Within RPBE on rescaled r2SCAN geometries, cleavage along a (111) plane doped with Hf at Rh sites in Rh [#225] (4.0 Hf atoms/nm² (1 per 4 primitive surface cells), charge-neutral supercell, cleaved between atomic layers 2.19 Å apart) (remark: not checked against measurements; may be of another magnetic state) is found to have a change in the rigid work of separation per Hf atom (from the pure crystal's) of 0.21 eV, a peak traction (in rigid separation, estimated at r2SCAN's peak opening) of 28.9 GPa and a relative change in the peak traction (from the pure crystal's, estimated at r2SCAN's peak opening) of -2.9 %.